DFT results

## Mg2In2S3Te2 [P-3m1]
r²SCAN+D3(BJ) results
energy of formation: -1.01 eV/atom